Simulation summary

With PBEsol+SOC, we obtain for a tantalum-on-scandium substitution in tetragonal ScRhPt2 [P4/mmm, tetragonal] (1 out of 8) a DOS within ~0.4 eV of E_F of 0.753 states/eV per atom.

With PET-OMat-S (machine-learned potential), we obtain for monoclinic Fe12GaSn [P2/m, monoclinic] a cell volume per atom of 12.3 Å³ per atom.

With MS1, we obtain for a (11-20)-oriented surface of rhombohedral PbSnSSe [R3m, rhombohedral] (4.2 Å slab) (remark: doubtful: it includes the strain energy of another functional's geometry) a surface energy σ of 0.14 J/m2.

Calculations on a neutral Mg vacancy (next to 3 Rh) in Ba4Mg2RhCu [P-6m2] (32-atom cell, from the pure elements) with DFT-r2SCAN (remark: doubtful) yield an energy of formation of 0.73 eV.